First-principles data

With RPBE + dilute-defect thermodynamics, we obtain for HfAl in Cmcm (0.2 at.% excess Al) (remark: the same calculation in r2SCAN missed its lab check on diffusion in compounds; a lower path may exist) an E<sub>a</sub> = E<sub>f</sub> + E<sub>m</sub> for diffusion along [001] mediated by Al antisite-vacancy pairs at 300 °C, effective value of 3.50 eV and a total effective activation energy along c for diffusion by vacancy pairs (divacancies) at 300 °C, formation plus migration of 4.98 eV.